Computed values

We ran DFT (r2SCAN) on an O atom (bonded to 1 In and 2 Ga; 3.27 Å from the defect) at an O vacancy (charge 0; the missing O was bonded to 1 In, 1 Ga and 2 Zn; nearest metals Zn at 1.7 Å, Ga at 1.8 Å, Zn at 2.3 Å, In at 2.4 Å and Zn at 2.9 Å) in amorphous InGaZnO4 (cooled at 3 K/ps) (remark: not checked against measurements; a learned potential made the glass; with the core hole its sign may differ) and found that its initial-state chemical shift of the O 1s binding energy from its mean in the defect-free film is 0.20 eV and its defect-induced initial-state shift in the O 1s binding energy of the same atom is -0.02 eV.

When the reaction In-O-H* + HfCl4 → In-O-HfCl3* + HCl (next cycle's ligand exchange; following O-H* + InMe3 → O-InMe2* + CH4 and then O-InMe2* + H2O → O-InMe(OH)* + CH4 and then O-InMe(OH)* + H2O → O-In(OH)2* + CH4; the grafted In is bonded to one O and one OH of the surface) on low-cristobalite SiO2(101) with 4.9 single silanol groups per square nanometre (surface cell area 1.63 nm²) is calculated with r²SCAN+rVV10, the ZPE correction to the activation barrier, relative to the adsorbed state is -0.12 eV, the ZPE correction to the transition state energy, referenced to the separated reactants is -0.08 eV, the ZPE correction to the adsorption energy of the unreacted adsorbed state is 0.04 eV and the ΔE_ZPE of the overall reaction, from separated reactants to separated products is -0.11 eV.